{"formula": "reaction cyclo[CH(Si)CHCHCHCH]* → (Cp)* + Si* on Si/Ti-terminated Ti5Si3(0001)", "xc": "rev-vdW-DF2", "remark": "the program warned about an electronic state", "transition-state Si–C bond length for the bond being broken [angstrom]": 2.34, "modulus of the imaginary harmonic frequency of the transition structure on a rigid slab [1/cm]": 152, "q_Bader(ads) at the TS [e]": -1.06, "ΔE_ZPE‡ for the forward reaction [eV]": -0.02}
{"formula": "SiH(CH3)3* dissociation into SiH(CH3)2* and CH3* on Mo(110) with 4.5 preadsorbed N(CH3)2 per nm²", "case": "supercell area of 1.12 nm²", "xc": "rev-vdW-DF2", "remark": "the layer rearranges into a higher form than its reference, and a lower one may exist; the barrier may be too low, as DFT didn't follow the whole path", "transition-state Si–C bond length for the bond being broken [angstrom]": 2.65, "modulus of the imaginary harmonic frequency of the transition structure on a rigid slab [1/cm]": 278, "q_Bader(ads) at the TS [e]": -0.37, "ΔE_ZPE‡ for the forward reaction [eV]": -0.12}
{"formula": "splitting of adsorbed cyclo[CH(SiH2)CHCHCHCH] into surface-bound cyclopentadienyl and SiH2 on the silicon-terminated (210) face of HfSi (lattice constants b < c < a)", "xc": "rev-vdW-DF2", "transition-state Si–C bond length for the bond being broken [angstrom]": 2.73, "modulus of the imaginary harmonic frequency of the transition structure on a rigid slab [1/cm]": 81, "q_Bader(ads) at the TS [e]": -0.81, "ΔE_ZPE‡ for the forward reaction [eV]": 0.00}